Calculated properties

S (C2/c) by HSE06+D3 → unit-cell parameter a 12.88 Å, lattice constant b 10.49 Å, unit-cell parameter c 8.701 Å, density ρ 1.901 g/cm3, average nearest-neighbour interatomic distance 2.027 Å, conventional unit cell angle β 107.6 deg; vs lab value: S (S8 molecular solid, Fddd): density 2.07 g/cm³ (298 K)
Rb₂NaFeBr₆ (Immm), collinear up-up-down state by optPBE-vdW → maximum spin magnetic moment on a single atom 3.744 μB, energy relative to the FM-initialized state -20.73 meV per Fe atom
Ca₂LaAg₂Ga₇ (R3̄m) by SevenNet-0 (machine-learned potential) (remark: without LO-TO splitting) → highest Γ-point phonon frequency 182 cm⁻¹
TaNbCr₄Mo₂ (P4̄m2) by PET-OMat-S (machine-learned potential) → C44 66.74 GPa, Poisson's ratio (Hill) 0.335, longitudinal sound speed in the polycrystalline material 5.798 km/s, vt (polycrystal) 2.888 km/s, Debye temperature ΘD from the average sound velocity 397.3 K
Co2NbGe2 (P4/mbm) by revTPSS (remark: doubtful: it includes the strain energy of another functional's geometry) → ΔHf -0.28 eV atom⁻¹
beta-U₃O₈ by rVV10+U → net magnetization 0.18 μB per atom
Si₂GeC₃ (Cm), -1.6% (100) biaxial strain by r2SCAN (remark: doubtful) → me* 0.42 m_0
VFe₈ (I4/mmm), biaxially strained by +1.5% in the (001) plane, cell otherwise fixed by PBEsol (remark: doubtful) → DOS within ~0.2 eV of EF 0.676 states/eV per atom, electron spin polarization in an energy window around EF 21.61 %, maximum spin magnetic moment on a single atom 2.239 μB, E_strain 6.854 meV per atom, average in-plane stress (tensile positive) 6.593 GPa
Na₂AlF₆ (P3̄m1), P = 15 GPa by BEEF-vdW → theoretical bandgap 0.00 eV
Fe₆Pd₅Ni (Immm) by PBEsol → volume per atom 12.8 Å^3/atom
CaSr2RhO5 (Immm) by PET-MAD-S 1.6 (machine-learned potential) → softest optical mode frequency at q = 0 (negative if unstable) -124.3 cm⁻¹
Nb3C2 (P4/mbm) by WC → DOS within ~0.2 eV of EF 0.457 states/eV per atom